{"formula": "LiF(100)/Al₄C₃(0001)", "xc": "r2SCAN+rVV10 with HSE06 band edges", "valence offset (film less substrate) [eV]": -5.86, "conduction offset (film less substrate) [eV]": 3.85}
{"formula": "In₀.₅Al₀.₁₈₇₅Ga₀.₃₁₂₅As/InAs₀.₁₂₅P₀.₈₇₅ heterostructure, (001) orientation, at the in-plane lattice constant of InP", "xc": "HSE06+SOC", "electron barrier from the first layer into the second [eV]": 0.0509, "hole barrier from the first layer into the second [eV]": 0.253, "theoretical first layer's gap [eV]": 0.931, "theoretical second layer's gap [eV]": 1.23}
{"formula": "Al(111)/ε-GaSe(0001) Schottky contact", "xc": "r2SCAN+rVV10 with HSE06 band edges", "remark": "this method failed a lab check: a barrier's change between two metals on one substrate", "electron barrier [eV]": 0.530, "hole barrier [eV]": 1.25, "lab value": "Al on GaSe: Schottky barrier for holes = 1.05 eV (single crystal, p-type, cleaved surface, internal photoemission)"}
{"formula": "Sr₃V₂O₈(0001)/rhombohedral Ga₂O₃(011̄2)", "xc": "r2SCAN+rVV10", "work of separation [J/m²]": 1.21, "shortest distance across [Å]": 1.95, "interface dipole [eV]": -3.11}
{"formula": "hexagonal CdS(101̄0)/Pd₃P₂S₈(0001)", "xc": "r2SCAN+rVV10", "work of separation [J/m²]": 0.0868, "shortest distance across [Å]": 2.98, "interface dipole [eV]": 0.624}
{"formula": "DyCo₂SiB", "sg": "P4/mmm, no. 123", "xc": "r2SCAN meta-GGA", "volume [Å³ per atom]": 13.1}
{"formula": "Im-3m W(110) on Fd-3m TiW(110) [bcc (110)], fit 4", "xc": "r2SCAN+rVV10", "work of separation [J/m²]": 6.18, "shortest distance across [Å]": 2.68, "contact potential [eV]": 0.347}
{"formula": "Bi₂GeO₅(100)/As₂Te₃(001)", "xc": "r2SCAN+rVV10 with HSE06 band edges", "valence offset (film less substrate) [eV]": -2.33, "conduction offset (film less substrate) [eV]": 0.540}
{"formula": "RuB₂(001)/cubic ZnS(110), lattice match 2", "xc": "r2SCAN+rVV10", "shortest distance across [Å]": 2.36, "interface dipole [eV]": -1.31}
{"formula": "PdCoO₂(0001)/TaSb₂(101̄), lattice match 4", "xc": "r2SCAN+rVV10", "work of separation [J/m²]": 3.05, "shortest distance across [Å]": 2.42, "contact potential [eV]": -0.163}
{"formula": "CsCl(110)/InP(110)", "xc": "r2SCAN+rVV10 with HSE06 band edges", "valence offset (film less substrate) [eV]": -2.90, "conduction offset (film less substrate) [eV]": 2.30}
{"formula": "CaSe(100)/Li₂PdO₂(001)", "xc": "r2SCAN+rVV10", "work of separation [J/m²]": 0.439, "shortest distance across [Å]": 2.51, "interface dipole [eV]": 0.674}
{"formula": "YCu₅(0001)/GaSb(100) Schottky contact, lattice match 4", "xc": "r2SCAN+rVV10 with HSE06 band edges", "remark": "this method failed a lab check: a barrier's change between two metals on one substrate", "electron barrier [eV]": 0.668, "hole barrier [eV]": -0.0541}
{"formula": "FePd(100)/SrO(100), lattice match 2", "xc": "r2SCAN+rVV10", "shortest distance across [Å]": 2.28, "interface dipole [eV]": 2.34}
{"formula": "cubic TaN(100)/SrO(100)", "xc": "r2SCAN+rVV10", "shortest distance across [Å]": 2.32, "interface dipole [eV]": 1.89}
{"formula": "CaTiO₃(010)/In₂S₃(001)", "xc": "r2SCAN+rVV10", "work of separation [J/m²]": 1.11, "shortest distance across [Å]": 2.20, "interface dipole [eV]": -2.47}